When ordered Ga<sub>0.5</sub>Al<sub>1.5</sub>BAs<sub>2</sub>P (Cm) is calculated with GGA-PBE, the hole mass (harmonic mean over directions) is 0.257 m_e and the energy of mixing from GaAl3B2P6 and GaAl3B2As6 in the Cm structure is 6.296 meV/atom.
We ran HSE06@PBE on a thin film exposing the (010) face of lead carbonate (with a thickness of about 8 Å) and found that its ionization potential is 8.0 eV.
We ran rev-vdW-DF2 on the neutral Ni<sub>Te</sub> defect in 1T-nickel ditelluride (P-3m1) (calculated in a cell of 27 atoms) and found that its density of states within about 0.4 eV of the Fermi level is 0.534 states/eV per atom.
We ran r2SCAN meta-GGA on the Zn<sub>Mg</sub> defect in a sheet of magnesium iodide (1 out of 12) and found that its lattice constant a is 4.176 Å, its height between the outermost atoms is 3.338 Å, its mean distance from the doped site to its 6 nearest neighbours is 2.874 Å and its change in area per atom is -0.467 %.
We ran r2SCAN+rVV10 on a 2D form of Bi<sub>3</sub>SbTe<sub>6</sub> (Pm) (2-layer stack) (remark: doubtful) and found that its electron affinity is 4.4 eV.
When the (1 0 0) surface of manganese selenite (Pnma) (12.0 Å thin film) is calculated with GGA-PBEsol (remark: not the ground state), the net moment is 1.0 μB per atom.
We ran HSE06@PBE on a thin film exposing the (110) face of cadmium telluride (roughly 9 Å in thickness, outermost Te sites occupied by S) and found that its electron affinity is 4.4 eV.
We ran GGA-PBEsol on the (100) surface of W2Mo3 (C2/m) (6.4 Å film) and found that its density of states within about 0.2 eV of the Fermi level is 1.043 states/eV per atom.
We ran optB88-vdW on W<sub>3</sub>Nb<sub>2</sub>TaC<sub>5</sub> (Cm) and found that its density of states within about 0.4 eV of the Fermi level is 0.411 states/eV per atom and its energy of mixing from Nb3W3C5 and Ta3W3C5 in the Cm structure is -3.239 meV/atom.
When Al<sub>4</sub>WTi (Amm2) is calculated with PET-OMat-S (machine-learned potential), the shear modulus (Hill average) is 65.07 GPa and the Young's modulus (Hill average) is 166.2 GPa.
When SnSiGe2 (Pmn21) is calculated with GGA-PBEsol, the lattice constant a is 4.105 Å, the lattice constant b is 8.235 Å and the lattice constant c is 5.821 Å.
We ran DFT-LDA on Au<sub>2</sub>PtIr (P-6m2) and found that its density of states within about 0.2 eV of the Fermi level is 1.248 states/eV per atom.
We ran GGA-PBE on ordered IrAl<sub>0.75</sub>Ga<sub>0.25</sub> (Im-3m) (remark: doubtful: it includes the strain energy of another functional's geometry) and found that its energy of mixing from IrGa and IrAl in the Pm-3m structure is 9.457 meV/atom.
When the Hf<sub>Zr</sub> defect in CuAl2-type NiZr<sub>2</sub> (1 out of 16) is calculated with GGA-PBE, the density of states within about 0.4 eV of the Fermi level is 1.172 states/eV per atom.
When a 2D form of tin monoxide (Pmn2<sub>1</sub>) (2-layer stack) is calculated with PBE+D3(BJ), the mean distance to the nearest neighbour is 2.152 Å, the height between the outermost atoms is 8.465 Å and the mean spacing of the layers is 5.775 Å.
When ordered Sn<sub>0.5</sub>Ge<sub>0.5</sub>O<sub>2</sub> (I4<sub>1</sub>/a) is calculated with r2SCAN meta-GGA, the volume is 10 Å³ per atom.